Calculated properties

the aqueous cleavage of the Ge-Si bond of Ge(OSiH3)2(SiH3)-SiH3 (a cluster model of SiGe under its native oxide) by HF2⁻, 3 further explicit waters, etchant at 1 mol/L, associative path by LC-ωPBE-D3(BJ)/SMD//B3LYP-D4 (remark: this method missed its lab check; no saddle was found, so a constrained structure stands in for it) => Gibbs energy of the first transition state relative to the separated reactants (Ge-F forms, 25 °C) 43.6 kJ/mol, Gibbs energy of the second transition state relative to the separated reactants (Ge-Si breaks, 25 °C) 159.3 kJ/mol, Gibbs energy of the third transition state relative to the separated reactants (Ge-F forms and 2 H transfers, 25 °C) 157.4 kJ/mol
the aqueous cleavage of the In-As bond of In(OH)2(H2O)-AsH2 (a cluster model of InAs) by HF, 3 further explicit waters, etchant at 1 mol/L, a path on which the metal first binds the new group by ωB97M-V/SMD//B3LYP-D4 (remark: this method missed its lab check; no saddle was found, so a constrained structure stands in for it; includes the metal's uptake of water; the metal may hold too few waters) => Gibbs energy of the first transition state relative to the separated reactants (In-F forms, 25 °C) 16.7 kJ/mol
Ge–H bond-breaking reaction of Ge(SiH<sub>3</sub>)F<sub>2</sub>–H, a cluster model for SiGe, with HF<sub>2</sub>⁻(aq), extra explicit waters: 3, etchant: 1 M, mechanism: associative by PBE0-D3(BJ)/SMD//B3LYP-D4 (remark: this method missed its lab check; no saddle was found, so a constrained structure stands in for it) => Gibbs energy of the first transition state relative to the separated reactants (Ge-F forms, 25 °C) 20.1 kJ/mol
the aqueous cleavage of the Si-O bond of Si(OSiH3)2F-OSiH3 (a cluster model of SiO2) by OH⁻, 3 further explicit waters, etchant at 1 mol/L, associative path by PBE0-D3(BJ)/SMD//B3LYP-D4 (remark: this method missed its lab check; no saddle was found, so a constrained structure stands in for it) => Gibbs energy of the first transition state relative to the separated reactants (Si-O forms, 25 °C) 46.5 kJ/mol
aqueous cleavage of the As-O bond of As(OH)2-OAs(OH)2 (a cluster model of the native oxide of a III-V compound of As) by F⁻, extra explicit waters: 3, etchant: 1 M, mechanism: associative by r²SCAN-D4/SMD//B3LYP-D4 (remark: this method missed its lab check; the vibrations don't confirm a saddle) => Gibbs energy of the first transition state relative to the separated reactants (As-F forms, 25 °C) 47.8 kJ/mol
aqueous etch step in which acetic acid breaks the Mo-O bond of the MoO<sub>3</sub> model cluster MoO<sub>2</sub>(OH)-OMoO<sub>2</sub>OH, 3 extra explicit H2O, [etchant] = 1 M, incoming ligand coordinates to the metal first by r²SCAN-D4/SMD//B3LYP-D4 (remark: this method missed its lab check; in ωB97M-V/SMD it lies below a neighboring minimum, so is no barrier from that side; includes the metal's uptake of water; the metal may hold too few waters; forms with a further bridge, which can be much lower, were left out) => Gibbs energy of the first transition state relative to the separated reactants (Mo-O forms and H transfer, 25 °C) -4.8 kJ/mol, Gibbs energy of the fourth transition state relative to the separated reactants (Mo-O breaks, 25 °C) 18.4 kJ/mol
aqueous cleavage of the Si-O bond of Si(OSi(OH)3)2F-OSi(OH)3 (a cluster model of SiO2) by F⁻, extra explicit waters: 3, etchant: 1 M, mechanism: associative by r²SCAN-D4/SMD//B3LYP-D4 (remark: this method missed its lab check; in ωB97M-V/SMD it lies below a neighboring minimum, so is no barrier from that side) => Gibbs energy of the first transition state relative to the separated reactants (Si-F forms, 25 °C) 8.1 kJ/mol
aqueous cleavage of the Si-O bond of Si(OSi(OH)3)2F-OSi(OH)3 (a cluster model of SiO2) by water, pure water, 3 explicit water molecules added, via the associative pathway by r²SCAN-D4/SMD//B3LYP-D4 (remark: this method missed its lab check; in ωB97M-V/SMD it lies below a neighboring minimum, so is no barrier from that side) => Gibbs energy of the first transition state relative to the separated reactants (Si-O forms, 25 °C) 38.2 kJ/mol
rupture by HF in an aqueous medium of the silicon-silicon bond in the SiH(GeH<sub>3</sub>)(SiH<sub>3</sub>)-SiH<sub>3</sub> cluster used to model SiGe, extra explicit waters: 3, etchant: 1 M, mechanism: associative by ωB97M-V/C-PCM//B3LYP-D4 (remark: this method missed its lab check; in ωB97M-V/SMD it lies below a neighboring minimum, so is no barrier from that side) => Gibbs energy of the first transition state relative to the separated reactants (Si-F forms and 2 H transfers, 25 °C) 92.0 kJ/mol
the aqueous cleavage of the Sn-O bond of Sn(OH)3-OSn(OH)3 (a cluster model of SnO2) by F⁻, 1 further explicit water, etchant at 1 mol/L, a path on which the metal first binds the new group by LC-ωPBE-D3(BJ)/SMD//B3LYP-D4 (remark: this method missed its lab check; in ωB97M-V/SMD it lies below a neighboring minimum, so is no barrier from that side; includes the metal's uptake of water; the metal may hold too few waters; with so few waters the separated reactants lie too high, so the etchant seems too reactive; forms with a further bridge, which can be much lower, were left out) => Gibbs energy of the first transition state relative to the separated reactants (Sn-F forms and H transfer, 25 °C) -44.3 kJ/mol
aqueous cleavage of the Si-O bond of Si(OPO(OH)2)(OSiH3)2-OSiH3 (a cluster model of SiO2) by H3PO4, extra explicit waters: 3, etchant: 1 M, mechanism: associative by r²SCAN-D4/SMD//B3LYP-D4 (remark: this method missed its lab check; in ωB97M-V/SMD it lies below a neighboring minimum, so is no barrier from that side) => Gibbs energy of the first transition state relative to the separated reactants (Si-O forms and H transfer, 25 °C) 4.0 kJ/mol, Gibbs energy of the second transition state relative to the separated reactants (H transfer, 25 °C) 19.9 kJ/mol
aqueous cleavage of the Si-O bond of Si(CH=CH2)(OH)2-OSiH3 (a cluster model of a low-k film or a silane's monolayer) by water, pure water, 3 explicit water molecules added, via the associative pathway by LC-ωPBE-D3(BJ)/SMD//B3LYP-D4 (remark: this method missed its lab check; in ωB97M-V/SMD it lies below a neighboring minimum, so is no barrier from that side) => Gibbs energy of the first transition state relative to the separated reactants (Si-O forms and 2 H transfers, 25 °C) 91.4 kJ/mol, Gibbs energy of the second transition state relative to the separated reactants (Si-O breaks and H transfer, 25 °C) 91.1 kJ/mol
cleavage of the Ge–Ge bond in Ge(GeH<sub>3</sub>)<sub>2</sub>(OH)-GeH<sub>3</sub> (Ge cluster model) by F⁻ in aqueous solution, adduct-free direct pathway, 1 M etchant, 3 added explicit waters by PBE0-D3(BJ)/SMD//B3LYP-D4 (remark: this method missed its lab check; no saddle was found, so a constrained structure stands in for it) => Gibbs energy of the first transition state relative to the separated reactants (Ge-F forms and Ge-Ge breaks, 25 °C) 121.9 kJ/mol
the aqueous cleavage of the Ge-F bond of [GeF5-F]²⁻ by OH⁻, 3 further explicit waters, etchant at 1 mol/L, dissociative path by PBE0-D3(BJ)/SMD//B3LYP-D4 (remark: this method missed its lab check; no saddle was found, so a constrained structure stands in for it; continuum solvation is poor at so high a charge) => Gibbs energy of the first transition state relative to the separated reactants (Ge-F breaks, 25 °C) 136.2 kJ/mol, Gibbs energy of the second transition state relative to the separated reactants (Ge-O forms and H transfer, 25 °C) 137.7 kJ/mol
SiH(OH)<sub>2</sub>-GeH<sub>3</sub> + H<sub>2</sub>O<sub>2</sub> reaction in water (Si–Ge bond oxidation, cluster model of SiGe), 3 more waters included explicitly, 1 mol dm⁻³ etchant, oxidation proceeds stepwise by ωB97M-V/C-PCM//B3LYP-D4 (remark: this method missed its lab check; in ωB97M-V/SMD it lies below a neighboring minimum, so is no barrier from that side) => Gibbs energy of the first transition state relative to the separated reactants (Si-O forms and H transfer, 25 °C) 72.5 kJ/mol, Gibbs energy of the second transition state relative to the separated reactants (2 H transfers, 25 °C) 78.2 kJ/mol
the aqueous cleavage of the Al-O bond of Al(OH)2(H2O)-OAl(OH)2(H2O) (a cluster model of Al2O3) by H2SO4, 3 further explicit waters, etchant at 1 mol/L, its parts already together, a path on which the metal first binds the new group by ωB97M-V/C-PCM//B3LYP-D4 (remark: this method missed its lab check; in ωB97M-V/SMD it lies below a neighboring minimum, so is no barrier from that side; includes the metal's uptake of water; the metal may hold too few waters; forms with a further bridge, which can be much lower, were left out) => Gibbs energy of the first transition state relative to the separated reactants (Al-O forms, 25 °C) -40.2 kJ/mol
SiH(GeH<sub>3</sub>)<sub>2</sub>-H + H<sub>2</sub>O<sub>2</sub> reaction (aqueous Si-H oxidation, cluster model of SiGe), 3 more waters included explicitly, 1 mol dm⁻³ etchant, oxidation proceeds stepwise by ωB97M-V/SMD//B3LYP-D4 (remark: this method missed its lab check; in ωB97M-V/SMD it lies below a neighboring minimum, so is no barrier from that side) => Gibbs energy of the first transition state relative to the separated reactants (Si-O forms and 2 H transfers, 25 °C) 101.9 kJ/mol
HF-assisted hydrolysis of the Si–F bond in SiH<sub>3</sub>-F in aqueous solution, extra explicit waters: 3, etchant: 1 M, mechanism: associative by DLPNO-CCSD(T)/CBS//B3LYP-D4 plus ωB97M-V/SMD solvation (remark: this method missed its lab check; no saddle was found, so a constrained structure stands in for it) => Gibbs energy of the first transition state relative to the separated reactants (Si-O forms, 25 °C) 29.4 kJ/mol
Si–Ge bond cleavage in Si(GeH<sub>3</sub>)F<sub>2</sub>-GeH<sub>3</sub> (a cluster model of SiGe) by OH⁻ in aqueous solution, extra explicit waters: 3, etchant: 1 M, mechanism: associative by r²SCAN-D4/SMD//B3LYP-D4 (remark: this method missed its lab check; in ωB97M-V/SMD it lies below a neighboring minimum, so is no barrier from that side) => Gibbs energy of the first transition state relative to the separated reactants (Si-O forms and 2 H transfers, 25 °C) 30.4 kJ/mol
rupture of the B–O linkage in [B(OH)F<sub>2</sub>-OSiH<sub>3</sub>]⁻, a molecular cluster model of borosilicate glass, on reaction with HF<sub>2</sub>⁻ under aqueous conditions, reactants plus 3 explicit H2O, etchant conc. 1 M, dissociative mechanism by r²SCAN-D4/SMD//B3LYP-D4 (remark: this method missed its lab check; in ωB97M-V/SMD it lies below a neighboring minimum, so is no barrier from that side; continuum solvation is poor at so high a charge) => Gibbs energy of the first transition state relative to the separated reactants (B-O breaks and H transfer, 25 °C) 74.9 kJ/mol
borosilicate glass Si-O scission by H<sub>3</sub>PO<sub>4</sub> (aqueous, cluster model SiF<sub>3</sub>-OB(OH)<sub>2</sub>), extra explicit waters: 3, etchant: 1 M, mechanism: associative by PBE0-D3(BJ)/SMD//B3LYP-D4 (remark: this method missed its lab check; in ωB97M-V/SMD it lies below a neighboring minimum, so is no barrier from that side) => Gibbs energy of the first transition state relative to the separated reactants (Si-O forms, 25 °C) 29.6 kJ/mol, Gibbs energy of the third transition state relative to the separated reactants (H transfer, 25 °C) 11.9 kJ/mol, Gibbs energy of the fourth transition state relative to the separated reactants (H transfer, 25 °C) 25.2 kJ/mol, Gibbs energy of the fifth transition state relative to the separated reactants (Si-O breaks and H transfer, 25 °C) 28.5 kJ/mol
GaCl<sub>2</sub>(H<sub>2</sub>O)-SbH<sub>2</sub> + Br<sub>2</sub> reaction in water (Ga–Sb bond oxidation, cluster model of GaSb), 3 more waters included explicitly, 1 mol dm⁻³ etchant, oxidation proceeds stepwise by LC-ωPBE-D3(BJ)/SMD//B3LYP-D4 (remark: this method missed its lab check; no saddle was found, so a constrained structure stands in for it; in ωB97M-V/SMD it lies below a neighboring minimum, so is no barrier from that side; includes the metal's uptake of water; the metal may hold too few waters) => Gibbs energy of the first transition state relative to the separated reactants (Sb-Br forms and Br-Br breaks, 25 °C) -0.1 kJ/mol
oxidation of SiH<sub>2</sub>(OH)–Ge(SiH<sub>3</sub>)<sub>3</sub> (SiGe model cluster) at the Si–Ge bond by CH3COOOH(aq), 3 more waters included explicitly, 1 mol dm⁻³ etchant, oxidation proceeds stepwise by r²SCAN-D4/SMD//B3LYP-D4 (remark: this method missed its lab check; in ωB97M-V/SMD it lies below a neighboring minimum, so is no barrier from that side) => Gibbs energy of the first transition state relative to the separated reactants (Si-O forms and H transfer, 25 °C) 57.1 kJ/mol
aqueous Ge-Si scission with HF as the etching species (Ge(SiH<sub>3</sub>)(OH)<sub>2</sub>-SiH<sub>3</sub> cluster for SiGe), extra explicit waters: 3, etchant: 1 M, mechanism: associative by ωB97M-V/SMD//B3LYP-D4 (remark: this method missed its lab check; in ωB97M-V/SMD it lies below a neighboring minimum, so is no barrier from that side) => Gibbs energy of the first transition state relative to the separated reactants (Ge-F forms and 2 H transfers, 25 °C) 44.2 kJ/mol, Gibbs energy of the third transition state relative to the separated reactants (2 H transfers, 25 °C) 139.4 kJ/mol